DFT results

Ge(100)-(2×1), with one H on each dimer atom, etch step (*Ge)Ge(OH)3 + HF(g) → *GeH + GeF(OH)3(g) (HF breaking the last Ge-Ge back bond; once the site has reacted with 2 H2O), 1.28 nm² cell; r²SCAN+rVV10 (remark: may include the relief of strain in an etched pit); outward surface dipole change per cell from before to after the step, with any gas-phase product removed: -0.03 e Å
H-Si(110) surface with each top Si atom singly terminated, etch step (*Si)(*SiH)2SiH → the surface without it + SiH2(g) (SiH2 leaving, with its neighbour's H), in-plane cell area of 1.25 nm²; r²SCAN+rVV10 (remark: for the first to leave a perfect terrace); outward surface dipole change per cell from before to after the step, with any gas-phase product removed: 0.01 e Å
AlN(10-10) slab, otherwise clean, reaction GaCl2* → GaCl* + Cl* (decomposition of an adsorbed fragment; the group's Cl moves to a surface Al atom that is three or more bonds from its site, and its Ga atom bonds to a surface N atom that is two bonds from its site) at two bonded surface atoms (Al-H and N-GaCl2), simulation cell of area 1.23 nm²; r²SCAN+rVV10 (remark: the surface rearranged as it relaxed); outward dipole moment of the cell at the transition state relative to the unreacted surface: -0.01 e Å; change in the cell's outward dipole with the products adsorbed, from the surface before the step: 0.02 e Å
α-cristobalite SiO2(101) surface with 4.9 single silanol groups/nm², reaction O-SiH2(NEt2)* + N2H4 → O-SiH2(NHNH2)* + HNEt2 (co-reactant's ligand exchange; following O-H* + SiH2(NEt2)2 → O-SiH2(NEt2)* + HNEt2; the grafted Si is bonded to one O of the surface), simulation cell of area 1.63 nm²; r²SCAN+rVV10; outward dipole moment change Δμ per cell after the reaction step, relative to the surface before it, excluding any gas-phase product: 0.12 e Å
bare Si0.5Ge0.5(100), with buckled dimers (p(2×2)), etch step NF3(g) → F (on 1 Si) + NF2 (on 1 Ge) (NF3 breaking its N-F bond), 1.22 nm² cell; r²SCAN+rVV10 (remark: one random arrangement of the alloy); outward dipole moment of the cell at the TS relative to the unreacted surface: 0.14 e Å; Hirshfeld charge on the reacting Si atom at the transition state: 0.09 e; Hirshfeld charge on the reacting N atom at the transition state: 0.24 e; Hirshfeld charge on the reacting F atom at the transition state: -0.07 e; change in outward dipole moment per cell from the initial surface to the adsorbed products: -0.41 e Å
unpassivated surface of amorphous InGaZnO4, etch step Cl2(g) → Cl (on 1 O) + Cl (on 1 Zn) (Cl2 breaking its Cl-Cl bond), in-plane cell area of 1.16 nm²; r²SCAN+rVV10 (remark: one patch of a glass that a learned potential made; the molecule's bond ends only stretched, and its full parting wasn't followed); change in outward dipole moment per cell from the initial surface to the adsorbed products: -0.07 e Å
adsorbate-free (1-102) surface of alpha-phase Al2O3, etch step *OH + *OH → *O + H2O(g) (H2O forming from OH and a neighbouring OH; once the site has reacted with 2 HF), in-plane cell area of 1.22 nm²; r²SCAN+rVV10; outward dipole moment of the cell at the TS relative to the unreacted surface: -0.10 e Å; highest occupied orbital energy ε_HOMO of the slab relative to E_vac (post-step, any volatile product removed): -7.62 eV; E_LUMO − E_vac of the slab (after the step, any gaseous product desorbed): -3.65 eV; outward surface dipole change per cell from before to after the step, with any gas-phase product removed: -0.40 e Å
otherwise clean GaN(11-20), reaction N2H4(g) + H* → N2H3* + H2(g) (exchange with a surface group; the molecule's H atom bonds to the surface group's H atom, and the rest of the molecule stays on the surface) at a surface Ga atom, 1.14 nm² cell; r²SCAN+rVV10; outward dipole moment of the cell at the transition state relative to the unreacted surface: 0.35 e Å; outward dipole moment change Δμ per cell after the reaction step, relative to the surface before it, excluding any gas-phase product: 0.23 e Å
β-Si3N4(0001) (NH2: 6.0/nm², NH: 6.0/nm²), reaction N-H* + Cu(hfac)(vtms) → N-Cu(vtms)* + Hhfac (first ligand exchange; vtms = vinyltrimethylsilane), simulation cell of area 1.50 nm²; r²SCAN+rVV10; outward dipole moment change Δμ per cell after the reaction step, relative to the surface before it, excluding any gas-phase product: 0.11 e Å
4H-SiC(11-20) slab with the remaining surface sites capped by H atoms, reaction GeH4(g) → GeH3* + H* (dissociative adsorption; GeH3 goes to the C atom and H to the Si atom) at two bonded surface atoms (bare Si and bare C), simulation cell of area 1.07 nm²; r²SCAN+rVV10; outward dipole moment of the cell at the transition state relative to the unreacted surface: 0.25 e Å; change in the cell's outward dipole with the products adsorbed, from the surface before the step: 0.01 e Å